Simulation summary

Calculations on Zr2PtZn (P4/mmm, No. 123) with r²SCAN yield a density of states at the Fermi level with spin-orbit coupling of 0.76 per eV per atom and a cohesive energy per atom with spin-orbit coupling (SOC) of 5.10 eV atom⁻¹. With r²SCAN, we obtain for CaAu7Zn5 (Imm2, No. 44) a density of states at the Fermi level with spin-orbit coupling of 0.29 per eV per atom. With r²SCAN, we obtain for Zn5Bi (P6/mmm, No. 191) a density of states at the Fermi level with spin-orbit coupling of 0.34 per eV per atom. With r²SCAN, we obtain for BaPt5Si2 (Immm, No. 71) a density of states at the Fermi level with spin-orbit coupling of 0.36 per eV per atom. With r²SCAN, we obtain for Sc2RhAu6 (C2/m, No. 12) a density of states at the Fermi level with spin-orbit coupling of 0.31 per eV per atom. Calculations on Ca3PdPt8 (R3m, No. 160) with r²SCAN yield a density of states at the Fermi level with spin-orbit coupling of 0.39 per eV per atom. With r²SCAN, we obtain for Ti6PtIn (Pm-3, No. 200) a density of states at the Fermi level with spin-orbit coupling of 1.07 per eV per atom. With r2SCAN+rVV10, we obtain for Pd5SbSe2 (I4/mmm) a density of states at the Fermi level with spin-orbit coupling of 0.56 per eV per atom. With r2SCAN+rVV10, we obtain for Y6SnGe2Se3 (C2/m, No. 12) a density of states at the Fermi level with spin-orbit coupling of 0.17 per eV per atom. With r²SCAN, we obtain for Ca2Pt2Zn (Immm, No. 71) a density of states at the Fermi level with spin-orbit coupling of 0.37 per eV per atom and a cohesive energy per atom with spin-orbit coupling (SOC) of 4.11 eV atom⁻¹. Calculations on AcCuSb2 (P4/nmm, No. 129) with r2SCAN+rVV10 yield a density of states at the Fermi level with spin-orbit coupling of 0.29 per eV per atom. Calculations on MnAu7In2Sb2 (I4/mmm) with r²SCAN yield a density of states at the Fermi level with spin-orbit coupling of 0.41 per eV per atom.